Computed values

[r2SCAN meta-GGA] monoclinic HfTa5C4 in C2/m: plasma frequency = 3.16 eV, root mean square (RMS) electron velocity on the Fermi surface = 4.31 ×10⁵ m/s, figure of merit ρ0λ = 23.0 ×10⁻¹⁶ Ω m², minimum plasma energy ħω_p = 2.23 eV, maximum Drude plasma frequency = 3.73 eV, electrical resistivity times electron mean free path (ρ·λ) for transport along the best axis = 16.8 ×10⁻¹⁶ Ω m²
[HSE06 hybrid DFT] orthorhombic GaSF in Pnnm: computed bandgap energy = 4.42 eV